| Crystal | Case | Method | Remark | Slab excess energy over the bulk crystal and isolated HF and H₂O at 0 K, divided by the combined area of both faces [J/m^2] | E − E_ref (ref.: bulk monoclinic P21/c with isolated HF and H₂O at 0 K) [meV per cation] |
|---|---|---|---|---|---|
| a free-standing (001) film of 6 cation layers cut from polar orthorhombic (Pca21) Hf0.5Zr0.5O2 | polar axis c, Hf and Zr in alternate planes, 1×2 cell, with 1 × (F⁻ added on the positive face and O replaced by F on the negative face) per 53 Å² cell | one-shot HSE06 on r²SCAN+rVV10 orbitals and geometries | not checked against measurements; includes the effect of the field from its faces' net charge | 1.340 | 435.3 |